First-principles data

| crystal | system | theory | remark | result |
|---|---|---|---|---|
| O vacancy with added N near the amorphous HfO₂/amorphous SiO₂ interface | 0.3 Å from interface 1 on the amorphous HfO₂ side | hybrid DFT (HSE06) | one site in one model; a lower structure may be missing; not checked against measurements | energy gain on capture of a free N atom (positive if bound) without change of the charge state +2 1.16 eV; detachment energy of nitrogen as a free atom when the Fermi level lies at the valence band edge of amorphous HfO₂ 1.16 eV; binding energy with respect to atomic N (positive = exothermic binding) at E_F = E_V + E_g/2 of amorphous HfO₂ 5.28 eV |
| N-decorated O vacancy near the interface of amorphous SiO₂ on amorphous InGaZnO₄ (interface model 2) | 0.5 Å from interface 2 on the amorphous SiO₂ side | HISS | one site in one model; includes a wider rearrangement of the stack; not checked against measurements | energy gain on capture of a free N atom (positive if bound) without change of the charge state +2 3.62 eV |
| O vacancy with added N near the amorphous La₂O₃/amorphous SiO₂ interface | 0.5 Å from interface 1 on the amorphous La₂O₃ side | HISS | one site in one model; a nearby site is lower; a lower state of another sort isn't counted; a lower structure may be missing; includes a wider rearrangement of the stack; not checked against measurements | energy gain on capture of a free N atom (positive if bound) without change of the charge state +2 5.56 eV; detachment energy of nitrogen as a free atom when the Fermi level lies at the valence band edge of amorphous La₂O₃ 6.11 eV |